Computed values

Crystal; Symmetry; Theory; E_f [eV per atom]
AsCsRb2; #186; r2SCAN+rVV10; -0.43